Simulation summary

We ran HSE06 + one-dimensional multiphonon theory on a Co-for-Ga substitution in beta-gallium oxide (6-fold O-coordinated Ga site, mean distance 2.00 Å, total magnetic moment 2 μB for q = 0 and 3 μB for q = -1, metastable configuration for q = 0) (remark: a lower electronic state was found; other routes probably dominate; depends on where the coupling is taken; such values missed their lab check badly, and real capture can be far faster) and found that its σ_n (direct multiphonon, 300 K, q = 0) is 9e-19 cm², its σ_n (direct multiphonon, 150 K, q = 0) is 7.7e-19 cm², its σ_n (direct multiphonon, 450 K, q = 0) is 1.2e-18 cm², its C_n (300 K, direct multiphonon capture, defect charge q = 0 before capture) is 2e-11 cm³/s and its apparent activation energy for thermally activated electron capture, from σ_n(T) near 300 K, capture at charge 0 is 0.02 eV.

When the gas-phase dissociative ionization e⁻ + LaCp2H → LaCpH + Cp⁺ + 2 e⁻ is calculated with ωB97M-V//ωB97X-D3(BJ) (remark: not checked against measurements), the 0 K thermochemical limit for the reaction is 12.78 eV.

We ran r2SCAN meta-GGA on a Ba-for-Hf substitution neighboring a missing O atom in m-hafnium oxide (O site, CN = 3 (Hf), d_avg = 2.08 Å, M = 0 μB (q = 0), 1 μB (q = -1)) (remark: the host also self-traps holes; from an extrapolated curve; such barriers missed their lab check, and real ones can be far lower) and found that its E_b (Marcus), hole capture, q = -1 is 1.43 eV.

When calcium-doped Hf0.5Zr0.5O2 in the polar Pca2_1 phase, Ca on 6.25% of cation sites with compensating V_O on 3.12% of O sites ((111) film, 0% biaxial strain, Hf15Zr15Ca2O62 SQS cell, homogeneous polarization switching with polar and spacer layers interchanged) is calculated with DFT-LDA (remark: the same calculation in r2SCAN+rVV10 missed its lab check; real films switch at far lower fields), the intrinsic switching field from the maximum slope of the energy path, forward is 8.5 MV/cm and the intrinsic coercive field from max. dE/dP along the path, backward switching is 2.6 MV/cm.

When a vanadium-for-La substitution in hexagonal lanthanum oxide (spin-polarized, total moment 0 μB at charge state +2 and 1 μB at charge state +1) is calculated with DD-r2SCAN (remark: such values missed their lab check), the reorganisation energy λ for q = +2, starting at the q = +1 equilibrium geometry is 1.43 eV, the S_HR in charge state +2, from the geometry of charge state +1 is 38, the effective phonon energy at charge +2, +2/+1 configuration coordinate is 34 meV, the reorganisation energy λ for q = +1, starting at the q = +2 equilibrium geometry is 1.46 eV, the S_HR in charge state +1, from the geometry of charge state +2 is 39 and the effective phonon energy at charge +1, +2/+1 configuration coordinate is 33 meV.

When a free-standing 0.87 nm thick (111) film of TiSi2 (Fddd) (with a the shortest axis and c the longest, 14 atomic layers, both faces Si-terminated and cut 0.28 Å above the next Si layer, with 4.4 H atoms/nm² adsorbed in an ordered layer on the top face, 300 K, current along [1-10]) is calculated with PBEsol on rescaled r2SCAN geometries (remark: not checked against measurements; for the clean film: partly reconstructed from the ideal cut), the ballistic conductance normalized to the clean-film value in the same crystallographic direction is 0.718.

We ran PBE0-D3(BJ) on r2SCAN+rVV10 geometries on the reaction Si-O + NH3 → Si-NH2 + H-O of one molecule with one Si-O bond in amorphous HfSiO4 (at one 1.62 Å bond picked as typical, with the attacked Si bonded to 4 O, and the leaving O to 2 Si at an angle of 138° to the bond) (remark: not checked against measurements; a learned potential made the glass; other bonds change too; the search is unsure in glasses with a metal) and found that its energy of the unreacted molecule adjacent to the bond vs. the isolated molecule and guest-free glass is -0.19 eV.

When a surface Zn atom (bonded to 4 O; 1.3 Å below the adsorbate-free surface's top heavy atom; one of 2 alike) beside the adsorbed product of the step O-H* + ZnMe2 → O-ZnMe* + CH4 on (0001)-oriented wurtzite-phase ZnO, surface-hydroxylated to 5.6 bridging OH groups/nm² (at a coverage of 0.92/nm²) is calculated with HSE06 ΔSCF on r2SCAN+rVV10 geometries (remark: its lab check passed, but had no case like this; the slab has an unscreened polarization field; the slab's own field lowers the top's lines by roughly 0.2 eV against the substrate's; the product may have lower forms), the E_B(Zn 2p3/2) − E_B(substrate Zn 2p3/2) is 0.45 eV.

When a Fe-for-Ga substitution neighboring a F interstitial defect in GaN (gallium nitride) (spin-polarized, total moment 4 μB at charge state 0 and 5 μB at charge state -1) is calculated with r2SCAN meta-GGA (remark: the same atoms are lower as another defect; from an extrapolated curve; such barriers missed their lab check, and real ones can be far lower), the classical thermal barrier for hole capture from the 1D configuration-coordinate model, starting charge state -1 is 0.09 eV.

When the reaction Ru(Me-amd)2(CO)2* → Ru(Me-amd)2(CO)* + CO* on Ru(10-15) precovered with 10.6 B per nm² (1.69 nm² cell, Me-amd: N,N'-dimethylacetamidinate) is calculated with r2SCAN+rVV10//rev-vdW-DF2 (remark: the same calculation in rev-vdW-DF2 missed its lab check on clean surfaces' barriers; the barrier may be far too high, as the path may not begin at the reactant's lowest pose; the saddle has no imaginary mode on a rigid slab; the surface itself rearranges; the search may have missed a lower arrangement of the layer; it binds differently on the clean surface), the transition-state destabilization relative to the clean surface, both energies referenced to the gas (positive = less stable) is 2.49 eV.

When an In atom (bonded to 5 O; to 4 O without the defect; 3.50 Å from the defect) at interstitial H (charge -1; as H on metal; nearest metals In at 1.8 Å, Zn at 2.1 Å, Ga at 2.7 Å, Zn at 3.1 Å and Ga at 3.5 Å) in amorphous In-Ga-Zn oxide (In:Ga:Zn = 3:2:1) is calculated with r2SCAN meta-GGA (remark: not checked against measurements; a learned potential made the glass; usually not the lowest form at this charge; without the cell's charged background, about 0.2 eV higher per unit of positive charge; with the core hole its sign may differ), the initial-state ΔBE(In 1s) vs. the In mean in the defect-free film is -0.31 eV and the initial-state indium 1s core-electron binding energy minus that of the same atom without the defect is -0.23 eV.

We ran r2SCAN+rVV10 on monolayer PtSe2 on a polar monolayer of CuGaP2Se6 (√3×√3 on 1×1 cells, rotated by 30°, the polar layer strained to fit, the polar layer's dipole towards PtSe2, which lies on its side with the Cu) (remark: not checked against measurements) and found that its valence band maximum of PtSe2 relative to that of the polar layer is -0.024 eV, its PtSe2 VBM with respect to the vacuum level below the polar layer is -6.131 eV, its CBM of PtSe2 relative to the CBM of the polar layer is 0.138 eV and its conduction band minimum of PtSe2 relative to the vacuum level below the polar layer is -4.630 eV.

When a vanadium-for-In substitution in cubic indium oxide (charge +1, spin 1/2, on the In site with 6 O at a mean 2.19 Å, about C2 symmetry, nucleus: V with 6 O at 1.88 to 2.19 Å, part of the defect and with the most spin) is calculated with HSE06 hybrid DFT (remark: transition-metal guests' couplings missed their lab check; the orbital term is left out, and may be large), the smallest-magnitude principal value of the ⁵¹V hyperfine tensor is 25.6 MHz, the ⁵¹V principal hyperfine parameter A_ii of intermediate magnitude is -63.0 MHz, the principal ⁵¹V hyperfine coupling constant of largest magnitude is -343 MHz and the core-electron contribution to the ⁵¹V Fermi contact coupling is -256 MHz.

We ran r2SCAN+rVV10//rev-vdW-DF2 on the surface reaction HCHO_ads → HCO_ads + H_ads on Mo(110) with 10.7 × 10¹⁴ cm⁻² of preadsorbed F (1.12 nm² surface supercell) (remark: the same calculation in rev-vdW-DF2 missed its lab check on clean surfaces' barriers; the layer rearranges into a higher form than its reference, and a lower one may exist; the layer has a lower arrangement that the search missed) and found that its activation energy from the adsorbed reactant is 0.45 eV and its reverse activation energy relative to the separately adsorbed products is 0.98 eV.

When the reaction Ir(acac)3(g) + 9 H2O(g) → Ir(s) + 15 CO(g) + 39/2 H2(g) (acac: acetylacetonate) is calculated with ωB97M-V with measured sublimation enthalpies (remark: this method missed its lab check), the heat of reaction at 298 K (ΔH) is 17.18 eV.

We ran r2SCAN meta-GGA on cleavage through a sheet of Pd on Cu sites in the (100) plane of cubic Cu (copper) (Fm-3m, no. 225) (1 Pd per 4 primitive in-plane unit cells (planar density 3.92 × 10¹⁴ cm⁻²), electrically neutral cell, fracture plane between layers initially 1.79 Å apart) and found that its unrelaxed E_sep (opening δ = 2.2 Å) is 3.153 J m⁻² and its unrelaxed cleavage energy at full separation is 3.475 J m⁻².